{"formula": "Hf3Zn3N", "sg": "Fd-3m, #227", "case": "substitutional Nb impurity at the Hf site (Nb_Hf), on 1 of 12 sublattice sites", "xc": "MS-PBEl", "electronic DOS in a window of about ±0.4 eV centered on the Fermi energy [states/eV per atom]": 0.562}